Simulation summary

Formula	Symmetry	Case	Theory	Remark	Result
Σ51 (551)[1-10] symmetric tilt grain boundary in rock-salt HfN	-	-	DFT-PBEsol	not checked against measurements; a lower structure may exist	σ_GB (grain boundary energy) 2.105 J m⁻²
monoclinic HfO2	P21/c	carbon in an interstitial position (C_i), at the energy minimum of the migration path	DFT (r2SCAN)	a rival form or path lies close; an unsure charge correction; not checked against measurements	ΔV_rel (q = +4, E_F = E_V) 16.0 Å^3; Ω_rel for q = +4 with E_F at the conduction-band minimum 19.5 Å^3
Li2PdAl	F-43m	-	DFT (r2SCAN)	not checked against measurements	squared Drude plasma energy 58.0 eV²
low-density a-InGaZnO4 (ρ = 5.24 g/cm³)	-	O atom (bonded to 1 In, 1 Ga and 1 Zn; 3.27 Å from the defect) at interstitial H (charge +1; as a hydroxyl; nearest metals Ga at 2.4 Å, Zn at 2.7 Å, Zn at 2.9 Å, Zn at 2.9 Å and Ga at 3.1 Å)	LAK on r²SCAN geometries	such values missed their lab check; a learned potential made the glass	¹⁷O QCC (C_Q) 4.69 MHz
breaking of the Ge-H bond by aqueous OH⁻ in germanium modeled as the cluster GeH2(GeH3)-H	-	adduct-free direct pathway, 1 M etchant, 3 added explicit waters	LC-ωPBE-D3(BJ)/SMD//B3LYP-D4	this method missed its lab check	G_rel of the reactant complex (RC) at 25 °C, with the infinitely separated reactants set to zero 29.6 kJ/mol; G_rel of the intermediate after bond scission and attachment of a new group to the center (25 °C, reference: separated reactants) 120.5 kJ/mol; free energy of the hydrogen-transfer transition state TS2 with respect to the isolated reactants at 25 °C 128.3 kJ/mol; ΔG_PC relative to isolated reactants (T = 25 °C) 21.4 kJ/mol
TiN	Fm-3m	molybdenum interstitial migration	RPBE on r²SCAN geometries	not checked against measurements	3D migration barrier 1.16 eV; solution energy at the highest saddle point, relative to bulk Mo 11.08 eV
oxygen-deficient Mg-doped rutile TiO2 (1 Ti-site Mg and 1 O vacancy in 8 f.u.)	-	most stable configuration found, (101)-oriented film coherently strained on RuO2, P1 symmetry, axes of the ideal rutile cell, monodomain, 0 K, fixed strain	DFT-PBEsol	the same calculation in r2SCAN+rVV10 missed its lab check; for one orientation of the dopants; the cell is polar, so this may be a frozen ferroelectric's response; undoped rutile TiO2 comes out much too soft	⟨ε_s⟩ 77.8; out-of-plane static κ 91.6; static ε_r (E ∥ a) 66.1; total (electronic + ionic) dielectric constant along b 62.4; total (ionic + electronic) dielectric constant in the c direction 105
electron-induced ion-pair dissociation of gaseous Mo(CO)5(PF3) into CO⁺ and Mo(CO)4(PF3)⁻	-	-	ωB97M-V//ωB97X-D3(BJ)	not checked against measurements	thermodynamic threshold (T = 0 K) 13.81 eV